Computed values

rev-vdW-DF2 predicts that the band of the O-H stretch of weakly hydrogen-bonded OH bonded to Si (the lower in wavenumber of 2 such; one mode per cell) at the reacting site after the step Hf-O-H* + AlMe3 → Hf-O-AlMe2* + CH4 (earlier: HfCl4 binds at O-H and loses Cl as HCl, then H2O replaces the grafted group's Cl with OH, releasing HCl (three times)) on (101)-oriented alpha-cristobalite SiO2 with 4.9 Q3 Si-OH surface sites per nm² (1.6 nm² cell) (remark: not checked against measurements; the product may have lower forms) has an infrared intensity (per cell, field normal to the surface) of 150 km/mol.